a collision-limit estimate on CCSD(T)//PBE0-D3(BJ) with Lindemann falloff run on gas-phase reaction Ni(CH2CHCH2)2 → Ni(CH2CHCH2) + CH2CHCH2 (remark: not checked against measurements; a large T1 diagnostic; the program warned about an electronic state) finished: log₁₀ kub (s⁻¹), upper bound at T = 300 °C and p(N2) = 100 Pa = -14.1
r2SCAN+rVV10 run on monoclinic HfO2, space group P21/c, doped with lanthanum (18.8% of cation sites) and containing 4.69% compensating oxygen vacancies, fully relaxed Hf26La6O61 supercell, one special quasi-random structure finished: β = 97.4 deg, V/N_cation = 36.27 Å3
PBE0-D3(BJ)//ωB97X-D3(BJ) run on gas-phase dissociative ionization e⁻ + Pd(hfac)2 → Pd(hfac)⁺ + hfac + 2 e⁻, hfac: hexafluoroacetylacetonato (remark: not checked against measurements) finished: thermochemical threshold Eth(0 K) = 12.19 eV
LC-ωPBE-D3(BJ)/SMD//B3LYP-D4 run on the aqueous oxidation of the Ge-H bond of GeH(SiH3)F-H (a cluster model of SiGe) by HO2⁻, 3 further explicit waters, etchant at 1 mol/L, multistep oxidation (remark: this method missed its lab check; the change with temperature is unreliable; ωB97M-V's barriers for Ge and SiGe are far above those from measured etch rates) finished: log10 of the pseudo-first-order Eyring rate constant per bond in s⁻¹ at 80 °C and 1 mol/L etchant = -8.9
r²SCAN run on wurtzite beryllia, N substitutional on O (NO), uncharged, spin magnetic moment 1 μB finished: N off-site displacement Δr = 0.13 Å
HSE06 on r2SCAN+rVV10 geometries run on rutile-structured TiO2, (100) film clamped to the lattice of IrO2, space group Pnn2 (remark: not checked against measurements) finished: theoretical energy band gap = 3.67 eV
rev-vdW-DF2//r2SCAN+rVV10 run on otherwise clean Si(001)-(2×1) with one subsurface Ge atom directly below the reaction site, reaction BH2* → BH* + H* (decomposition of an adsorbed fragment; the group's H moves to a surface Si atom that is three or more bonds from its site, and its B atom bonds to a surface Si atom that is two bonds from its site) at the two atoms of one dimer (Si-BH2 and Si-H), 2.36 nm² surface cell (remark: r2SCAN+rVV10 missed its lab check on barriers; a spin crossing wasn't calculated; a structure isn't fully relaxed; the path was followed in a higher electronic state; the surface rearranged as it relaxed) finished: E_act = 1.81 eV, reverse barrier = 2.08 eV
transition-state theory on optB88-vdW//r2SCAN+rVV10 run on bare ruthenium(0001), reaction [S]* + Ru(EtCp)2 → EtCp* + [S]Ru(EtCp) (Ru(EtCp)2 = bis(ethylcyclopentadienyl)ruthenium) at a full inhibitor layer of benzenethiol (bound by PhSH → C6H5* + S* + ½ H2; 1.9 per nm²), A = 1.57 nm², P = 10 Pa (remark: not checked against measurements; from a constrained structure, not a true saddle; the separated products may be too high; with estimated vibrations) finished: log₁₀ of the net reaction rate per surface site (s⁻¹) at 150 °C, side reactions ignored = -46.0, log₁₀ of the net reaction rate per surface site (s⁻¹) at 250 °C, side reactions ignored = -36.7, log₁₀ of the net reaction rate per surface site (s⁻¹) at 350 °C, side reactions ignored = -30.3
optB88-vdW//rev-vdW-DF2 run on reaction Ti(NH2)CpCl* → TiCp(NH)Cl* + H* on N/Ti-terminated TiN(100) (remark: the same calculation in rev-vdW-DF2 missed its lab check) finished: activation energy from the adsorbed reactant = 1.09 eV
RPBE + a wind-force scattering model run on aluminum [Fm-3m], migration of a substitutional Ni impurity atom into a neighboring V_Al, 2.83 Å hop along (0, 0.5, 0.5) in fractional coordinates (remark: the same calculation in r2SCAN missed its lab check) finished: wind effective charge–resistivity product K for current along the hop direction (negative if the atom is pushed with the electrons) = -269 μΩ cm
r2SCAN-D4//ωB97X-D3(BJ) run on reactant complex of the gas-phase reaction HfCpCl3 + Si(NH2)(OSiH3)3 → Hf(NH2)CpCl2 + SiCl(OSiH3)3, singlet; second reactant: a molecular model of an amino group on oxide; surface modeled: silicon oxynitride (remark: not checked against measurements) finished: enthalpy relative to the separated reactants at 298 K = -78.7 kJ/mol
r²SCAN run on a-In-Ga-O (cation ratio In:Ga = 1:1), 21 non-hydroxyl O atoms (those within 4 Å of the defect) at an O vacancy holding two H (charge +2; as one H on metal and a hydroxyl; the missing O was bonded to 1 In and 2 Ga; nearest metals In at 2.0 Å, Ga at 2.2 Å, Ga at 2.2 Å, Ga at 3.2 Å and In at 3.3 Å) (remark: not checked against measurements; a learned potential made the glass; the structure isn't a minimum in HSE06; without the cell's charged background, about 0.2 eV higher per unit of positive charge) finished: mean initial-state chemical shift in O 1s binding energy with respect to the same sites in the defect-free host = 0.16 eV
rev-vdW-DF2 run on the reaction CH3CH(CH3)NC(CH3)NC(CH2)CH3* → CH3CH(CH3)NC(CH3)NC(CH2)CH2* + H* on Cu(111) (remark: not checked against measurements) finished: ΔrE for separately adsorbed species = 0.33 eV
r2SCAN ΔSCF on r2SCAN+rVV10 geometries run on clean (0001) surface of β-Si3N4, surface N atom (bonded to 2 Si; 0.2 Å below the surface's top heavy atom; one of 9 alike) (remark: its lab check passed, but had no case like this; the surface is metastable, as it has a lower form) finished: nitrogen 1s ionisation energy referred to the vacuum level and calibrated against one measured line = 401.74 eV, N 1s binding energy shift relative to the substrate peak = -0.90 eV, initial-state component of the N 1s binding energy shift with respect to the substrate line = -0.76 eV, N 1s core-level shift from the substrate line (final-state part only) = -0.14 eV
r²SCAN run on P42/nmc tetragonal Hf0.5Zr0.5O2 containing 3.12% germanium on the metal sites, fully relaxed Zr16Hf15GeO64 supercell, one special quasi-random structure (remark: not checked against measurements) finished: minimum pseudocubic lattice parameter = 5.070 Å, intermediate-length cell edge in the pseudocubic setting = 5.072 Å, longest pseudocubic lattice constant = 5.213 Å
r2SCAN+rVV10 run on anatase TiO2(001) hydroxylated to 4.7 terminal OH groups/nm², surface O atom (bonded to H and Ti, and to In of the adsorbate; donating an H bond to O; level with the adsorbate-free surface's top heavy atom) beside the adsorbed product of the step O-H* + InMe3 → O-InMe2* + CH4, areal coverage of 0.78 per square nanometer (remark: the real surface's full reconstruction is left out; the product may have lower forms) finished: O–H bond length = 1.01 Å, O–Ti bond length = 1.85 Å, O(surface)-In(adsorbate) bond distance = 2.29 Å, H-bond distance between its own H and the accepting O atom = 1.54 Å
r2SCAN+rVV10//rev-vdW-DF2 run on CH3C(CH)NCCH3 adsorbed on the Si-terminated CoSi2(111) surface (remark: the same calculation in rev-vdW-DF2 missed its lab check) finished: formation energy taking CH4(g), NH3(g) and H2(g) as reference states = 5.38 eV
rev-vdW-DF2 run on Ru_4 cluster on monolayer MoS2, most stable cluster geometry obtained, surface reaction not included (remark: the same calculation in r2SCAN+rVV10 missed its lab check) finished: average adatom–adatom binding energy per atom of the cluster, isolated-adatom reference (positive = attractive) = 1.27 eV, ΔE for detaching one adatom to infinite separation on the surface = 1.98 eV, excess energy per atom relative to the bulk metal = 2.70 eV, mean adsorption energy per atom relative to free atoms (positive = exothermic) = 4.46 eV
r²SCAN run on an extra Cu atom in amorphous MoN, relaxed from the largest voids, mean over sites (remark: this method missed its lab check; a learned potential made the glass; some hops end in hardly any well; single hops understate the barrier to diffusion) finished: lowest single-hop migration barrier = 0.95 eV, E_sol(TS) of the lowest-barrier hop, ref. bulk Cu = 1.90 eV
r2SCAN-D4//PBE0-D3(BJ) run on gas-phase reaction SiH3F → SiHF + H2 (remark: the same calculation in ωB97M-V missed its lab check on main-group barriers) finished: activation enthalpy of an individual reaction step at 298 K = 256.7 kJ/mol
r2SCAN + SOC run on InMo6Se8 Chevrel phase, at the r2SCAN equilibrium geometry finished: average carrier speed at the Fermi level = 1.57 ×10⁵ m/s
ωB97X-D3(BJ) run on MoOF4···C6H5OH reactant complex on the gas-phase pathway to MoO(OC6H5)F3 + HF, singlet; second reactant: a molecular model of a phenolic hydroxyl; surface modeled: an oxidised carbon mask, or a resist finished: ΔS(298 K, 1 bar) relative to separated reactants = -156.5 J/(mol K), sum of Hirshfeld charges on the atoms of the first reactant = -0.15 e
r²SCAN run on amorphous In-Ga-Zn oxide (In:Ga:Zn = 3:1:1), Ga atom (bonded to 4 O; 3.12 Å from the defect) at interstitial H (charge +1; as a hydroxyl; nearest metals In at 2.6 Å, In at 2.7 Å, In at 2.8 Å, Ga at 2.8 Å and In at 3.0 Å) (remark: such values missed their lab check; a learned potential made the glass) finished: ⁷¹Ga C_Q = 10.7 MHz, quadrupolar asymmetry parameter ηQ = 0.32
transition-state theory on r2SCAN+rVV10 run on amorphous SiO2 with 4.1 OH/nm², reaction nPrCOOH → C4H7O2* + H* (by O-H scission, opening one of the surface's Si-O bonds; nPrCOOH = butanoic acid), A = 1.45 nm², P = 10 Pa (remark: this method missed its lab check on sticking probabilities; one patch of a glass that a learned potential made; the slab has a lower form; with estimated vibrations) finished: log10 A (s⁻¹), reaction from the adsorbed state, 250 °C = 12.6, base-10 logarithm of the unimolecular rate constant from the adsorbed state in s⁻¹ at 250 °C = 1.7